Calculated properties

Pd5TiSb in P4/mmm, no. 123, neutral Ti vacancy (V_Ti), 28 atoms per supercell by r2SCAN+D3(BJ) -> density of states within about 0.4 eV of the Fermi level 0.335 states/eV per atom
Ag7Ni in Fm-3m, no. 225 by hybrid DFT (HSE06) (remark: doubtful) -> density of states within about 0.4 eV of the Fermi level 0.243 states/eV per atom